Calculations on a C dangling bond (three Si back bonds) near the interface of SiO2 with the polar faces of 4H-SiC (0.8 Å into the 4H-SiC from interface 2, the C face, (000-1), of 4H-SiC against SiO2, total charge -1, reaction: C-H + H in a bond of the channel → bare C + H2) with r2SCAN meta-GGA (remark: one path at one site in one model; the bonds that change differ from those named; an end point may not be fully relaxed; a higher saddle may be missing; more than one step, with one saddle converged; the path dips below its end; the same calculation in HSE06 missed its lab check) yield a reverse energy barrier of 2.87 eV. With HSE06 hybrid DFT, we obtain for an O vacancy near the interface of amorphous HfO2 on amorphous In2O3 (0.7 Å into the amorphous HfO2 from interface 2, total charge 0, reaction: the O vacancy + H2 → 2 H on its cations) (remark: one path at one site in one model; the H2 is bound to the site; may include a change elsewhere in the stack; not checked against measurements) a reverse energy barrier of 1.06 eV.